DFT results

Crystal	Space group	System	Method	Remark	Result
AuFeLa3 (010)	#12	film 7.7 angstroms in thickness	r²SCAN	-	work function 2.55 eV
Ga2PdRhLa	#119	substitutional Au impurity at the Pd site, sublattice concentration 1/5	HSE	-	substitution energy E_sub 0.92 eV
FePdNi3	P-1	(001) surface, 10.7 Å film	r²SCAN	-	density of states N(E) averaged over approximately E_F ± 0.2 eV 0.824 states/eV per atom; degree of spin polarisation around E_F -62.99 %; largest on-site spin moment 3.413 μ_B
Zn3CdMgTe5 (010)	#8	film 6.6 angstroms in thickness	HSE	-	calculated lowest direct bandgap 2.649 eV
IrMgO4	#30	substitutional S impurity at the O site (next to 2 Ir and 1 Mg), sublattice concentration 1/16	HSE	doubtful: the cells may be in different spin or electronic states, so their differences needn't come from the stated change	substitution energy E_sub 0.58 eV
Sr2Pd4GeBi3	#115	neutral Pd-on-Bi antisite defect (4-fold site), 30-atom supercell, elemental reference states	MS-B86bl	doubtful: it includes the strain energy of another functional's geometry	energy of formation 0.60 eV
VTiO4	#29	substitutional Al impurity at the vanadium site, sublattice concentration 1/8	PBE0	doubtful: the cell isn't fully relaxed	calculated widest gap in the density of states around E_F 3.189 eV; calculated energy gap between occupied and unoccupied states 3.189 eV; M_tot per cell 6 μ_B; largest on-site spin moment 0.807 μ_B
GaAuAg2F6	#12	-	HSE	-	min. internuclear distance 1.871 Å
AlGeO3	P-31m	-	r²SCAN	-	formation energy from the elements -2.46 eV atom⁻¹
Al3Ru4B2	#123	substitutional Ge impurity at the Al site (next to 2 Al, 4 B and 8 Ru), sublattice concentration 1/12	HSE	-	substitution energy E_sub 2.40 eV
TaAu3Se4	#215	-	r²SCAN	-	unit-cell parameter a 6.079 Å
GaCuY2	#123	-	GGA-PBEsol	-	formation energy from the elements -0.43 eV atom⁻¹
C15 Co2Ti	#227	substitutional Re impurity at the Ti site, 12.5% Re-doped	GGA-PBEsol	doubtful	M_tot per cell 6.438 μ_B
tavorite LiFeSO4F	P-1	-	PBEsol+DMFT	-	maximum PM-phase persistent d-shell moment 3.887 μ_B; largest instantaneous d-shell moment m_inst 3.901 μ_B
V2Zr	#194	substitutional Mo impurity at the vanadium site (site 2 of 2), sublattice concentration 1/24	LDA	doubtful: it includes the strain energy of another functional's geometry	substitution energy E_sub -0.46 eV
rhodium monoarsenide (RhAs)	-	(100)-oriented film, ca. 11 Å thick, outermost arsenic exchanged for zirconium	LDA	-	density of states N(E) averaged over approximately E_F ± 0.2 eV 0.419 states/eV per atom
UAl3	Pm-3m	(111) surface, 4.9 Å film	HSE	not the ground state; doubtful: differences from other cells or methods may come from unequal k-meshes, smearings or other settings	largest on-site spin moment 2.198 μ_B
CrRh2Sb	I4/mmm	Cu substituting for Cr, 1 in 8	r²SCAN	-	unit-cell parameter a 4.098 Å; length of lattice vector c 7.224 Å; mean dopant-site bond length (CN = 12) 2.788 Å; per-atom volume change ΔV/V_0 -0.539 %
ZrTeSe4	P2/m	-	r2SCAN+D3(BJ)	-	calculated lowest direct bandgap 0.937 eV
Na4RbI5 (110)	#12	film 8.8 angstroms in thickness	LDA	doubtful: it includes the strain energy of another functional's geometry	surface energy σ 0.30 J/m^2
CaMgYZn	F-43m	(110) surface, 5.2 Å film	SevenNet-l3i5 (machine-learned potential)	-	surface energy σ 0.44 J/m^2
Nb4BaO6	#65	substitutional P impurity at the O site (4-fold site), sublattice concentration 1/18	PBEsol+DMFT	-	maximum PM-phase persistent d-shell moment 0.181 μ_B; largest instantaneous d-shell moment m_inst 1.613 μ_B
RbSbTe2	#166	neutral F interstitial, 28-atom supercell, elemental reference states	PET-MAD-S 1.6+D3(BJ) (machine-learned potential)	-	energy of formation -3.25 eV
Ni2PtCo2 (10-11)	#166	film 4.4 angstroms in thickness	LDA	-	work function 5.02 eV